First-principles data

Q: What does ωB97M-V//ωB97X-D3(BJ) give for the vapor-phase ligand metathesis of YCl₃ with BH₃ giving YHCl₂ and BH₂Cl (remark: not checked against measurements)?
A: The enthalpy change from reactants to products at 298 K is 129.2 kJ/mol, the ΔG_rxn (100 °C, 1 bar) is 118.8 kJ/mol, the ΔG_rxn (200 °C, 1 bar) is 115.5 kJ/mol, the ΔG_rxn (300 °C, 1 bar) is 112.1 kJ/mol and the ΔG_rxn (400 °C, 1 bar) is 108.7 kJ/mol.

Task: estimate the r2SCAN+rVV10//PBE0-D3(BJ) result for the gas-phase reaction Al(CH3CH(CH2)CH3)2(CH2CHCH2) → Al(CH3CH(CH2)CH3)(CH2CHCH2)(CH3CHCH2) + CH3 (remark: not checked against measurements).
Answer: molar enthalpy of reaction at 298 K 296.4 kJ/mol

Q: What does ωB97M(2)//PBE0-D3(BJ) give for the gas-phase reaction Ga(NEtMe) → Ga(NHMe) + C2H4 (remark: not checked against measurements)?
A: The reaction enthalpy change, ΔH_rxn (298 K) is 84.3 kJ/mol.

Q: What does ωB97M(2)//PBE0-D3(BJ) give for the gas-phase reaction RhF4 → RhF3 + F (remark: not checked against measurements)?
A: The molar enthalpy of reaction at 298 K is 268.4 kJ/mol.

Q: What does ωB97M-V//PBE0-D3(BJ) give for the gas-phase reaction SiMeCl3 + H2O → SiCl3(OH) + CH4?
A: The reaction enthalpy change, ΔH_rxn (298 K) is -88.9 kJ/mol, the ΔG (298 K, 1 bar) is -89 kJ/mol, the ΔG (500 K, 1 bar) is -88 kJ/mol and the ΔG (700 K, 1 bar) is -88 kJ/mol.

Task: estimate the PBE0-D3(BJ) result for the gas-phase reaction MoH2Cp2 → MoHCp2 + H (remark: not checked against measurements).
Answer: molar enthalpy of reaction at 298 K 269.0 kJ/mol and entropy change on reaction at a temperature of 298 K and a pressure of 1 bar 125 J/(mol K)

Task: estimate the r2SCAN+rVV10//PBE0-D3(BJ) result for the gas-phase reaction CH3C(CH2)NCCH2 → CH2CCH2 + CH2CNH (remark: not checked against measurements).
Answer: molar enthalpy of reaction at 298 K 141.5 kJ/mol

Task: estimate the CCSD(T)//PBE0-D3(BJ) result for the gas-phase reaction CH4 → CH3 + H.
Answer: molar enthalpy of reaction at 298 K 436.2 kJ/mol

Q: What does ωB97M(2)//PBE0-D3(BJ) give for the gas-phase reaction Al(EtCp)(CH3)2 → Al(EtCp)(CH3) + CH3 (remark: not checked against measurements)?
A: The molar enthalpy of reaction at 298 K is 328.7 kJ/mol.

Q: What does ωB97M-V//PBE0-D3(BJ) give for the gas-phase reaction CH2NCCH → CHCNCH + H?
A: The molar enthalpy of reaction at 298 K is 417.3 kJ/mol.

Task: estimate the rev-vdW-DF2//PBE0-D3(BJ) result for the gas-phase reaction AlH2(Me-amd) → AlH + HMe-amd (HMe-amd: N,N'-dimethylacetamidine, Me-amd: N,N'-dimethylacetamidinate) (remark: not checked against measurements).
Answer: molar enthalpy of reaction at 298 K 296.6 kJ/mol

Task: estimate the rev-vdW-DF2//PBE0-D3(BJ) result for the gas-phase reaction Si(CH3)3(OC(CF3)(CHC(CF3)(O))) → Si(CH3)(OC(CF3)(CHC(CF3)(O))) + C2H6 (remark: not checked against measurements; a ground state's spin is unsure).
Answer: molar enthalpy of reaction at 298 K 154.8 kJ/mol

Task: estimate the ωB97M-V//ωB97X-D3(BJ) result for the reaction of NbCl₅ with SiHCl₃ to form Nb(SiCl₃)Cl₄ and HCl in the gas phase (remark: not checked against measurements).
Answer: enthalpy change from reactants to products at 298 K 89.5 kJ/mol, ΔG_rxn (100 °C, 1 bar) 96.3 kJ/mol, ΔG_rxn (200 °C, 1 bar) 98.7 kJ/mol, ΔG_rxn (300 °C, 1 bar) 101.1 kJ/mol and ΔG_rxn (400 °C, 1 bar) 103.5 kJ/mol

Q: What does CCSD(T)//PBE0-D3(BJ) give for the gas-phase reaction GaH2Et → GaH + C2H6 (remark: not checked against measurements)?
A: The reaction enthalpy change, ΔH_rxn (298 K) is 37.3 kJ/mol.

Q: What does ωB97M-V//ωB97X-D3(BJ) give for the gas-phase protolysis CoCp2 + CH3OH → Co(CH3O)Cp + CpH (remark: this method missed its lab check on transition metals' reaction enthalpies)?
A: The enthalpy change from reactants to products at 298 K is 86.9 kJ/mol, the ΔG_rxn (100 °C, 1 bar) is 67.3 kJ/mol, the ΔG_rxn (200 °C, 1 bar) is 62.5 kJ/mol, the ΔG_rxn (300 °C, 1 bar) is 57.9 kJ/mol and the ΔG_rxn (400 °C, 1 bar) is 53.4 kJ/mol.

Task: estimate the ωB97M-V//ωB97X-D3(BJ) result for the gas-phase reaction Si(CH3)3(N(CH3)2) + cyclo[CH2SiH2CH2SiH2] → Si(CH3)3(CH2SiH2CH2SiH2N(CH3)2) (second reactant: a molecular model of a carbosilane ring of two Si; surface modeled: a low-k organosilicate) (remark: not checked against measurements).
Answer: enthalpy change from reactants to products at 298 K -93.9 kJ/mol, ΔG_rxn (100 °C, 1 bar) -30.8 kJ/mol, ΔG_rxn (200 °C, 1 bar) -13.0 kJ/mol, ΔG_rxn (300 °C, 1 bar) 4.9 kJ/mol and ΔG_rxn (400 °C, 1 bar) 22.8 kJ/mol

Q: What does PBE0-D3(BJ)//ωB97X-D3(BJ) give for the gas-phase reaction Al(CH3)3 + cyclo[OSiH2OSiH2] → Al(OSiH2OSiH2CH3)(CH3)2 (second reactant: a molecular model of a siloxane ring of two Si; surface modeled: silica) (remark: not checked against measurements; the new group bends back onto the metal, which a surface may not allow)?
A: The enthalpy change from reactants to products at 298 K is -200.9 kJ/mol.

Task: estimate the ωB97M(2)//PBE0-D3(BJ) result for the gas-phase reaction TeH(SMe) → Te + MeSH (remark: not checked against measurements; spin-orbit coupling is treated only roughly).
Answer: reaction enthalpy change, ΔH_rxn (298 K) 119.5 kJ/mol

Q: What does PBE0-D3(BJ) give for the gas-phase reaction Cu(hfac)(vtms) + H2O → Cu(OH)(vtms) + Hhfac (hfac: hexafluoroacetylacetonato, vtms: vinyltrimethylsilane) (remark: not checked against measurements)?
A: The reaction enthalpy change, ΔH_rxn (298 K) is 126.1 kJ/mol and the reaction entropy at a temperature of 298 K and a pressure of 1 bar is 49 J/(mol K).

Task: estimate the ωB97M-V//ωB97X-D3(BJ) result for the gas-phase reaction HfCl4 + Si(OH)(CH3)(OSiH3)2 → Hf(OSi(CH3)(OSiH3)2)Cl3 + HCl (second reactant: a molecular model of a silanol beside a methyl; surface modeled: a low-k organosilicate) (remark: not checked against measurements).
Answer: enthalpy change from reactants to products at 298 K -19.6 kJ/mol, ΔG_rxn (100 °C, 1 bar) -1.9 kJ/mol, ΔG_rxn (200 °C, 1 bar) 3.3 kJ/mol, ΔG_rxn (300 °C, 1 bar) 8.4 kJ/mol and ΔG_rxn (400 °C, 1 bar) 13.5 kJ/mol

Q: What does ωB97M(2)//PBE0-D3(BJ) give for the gas-phase reaction SiH3(hmds) → SiH2 + SiMe3(NHSiMe3) (hmds: bis(trimethylsilyl)amido) (remark: not checked against measurements)?
A: The reaction enthalpy change, ΔH_rxn (298 K) is 280.3 kJ/mol.

Q: What does PBE0-D3(BJ) give for the gas-phase reaction MoCl5 + HF → MoFCl4 + HCl (remark: not checked against measurements)?
A: The reaction enthalpy change, ΔH_rxn (298 K) is -4.8 kJ/mol and the reaction entropy at a temperature of 298 K and a pressure of 1 bar is 10 J/(mol K).

Task: estimate the PBE0-D3(BJ)//ωB97X-D3(BJ) result for the gas-phase ligand exchange TiF4 + Zn(C2H5)2 → Ti(C2H5)F3 + Zn(C2H5)F (remark: not checked against measurements).
Answer: enthalpy change from reactants to products at 298 K 63.4 kJ/mol

Task: estimate the ωB97M(2)//PBE0-D3(BJ) result for the gas-phase reaction Al(CH3CH(CH2)CH3)2(Me-amd) → Al(CH3CH(CH2)CH3)(Me-amd)(CH3) + CH3CHCH2 (Me-amd: N,N'-dimethylacetamidinate) (remark: the same calculation in ωB97M-V missed its lab check).
Answer: molar enthalpy of reaction at 298 K 81.8 kJ/mol